When tetragonal Sn2SbO6 (P42/mnm, tetragonal) is calculated with DFT-r2SCAN, the ⟨V_Bader⟩(Sn) is 10.5 Å3, the ⟨V_Bader⟩(Sb) is 11.5 Å3 and the ⟨V_Bader⟩(O) is 13.5 Å3.
We ran DFT-r2SCAN on orthorhombic Cu2Cr3TaS8 (Pmna, orthorhombic) and found that its VB1–VB2 splitting in the spin channel of the VBM is 0.00 eV.
We ran DFT-r2SCAN on ErPtIn (P-62m) and found that its real dielectric function ε_1(633 nm) is 5.1 and its absorptive part ε_2 of the complex permittivity for 633 nm light is 17.
When Co2NiGa3 (P-3m1) is calculated with DFT-r2SCAN, the electronic DOS at the Fermi energy is 0.26 per eV per atom.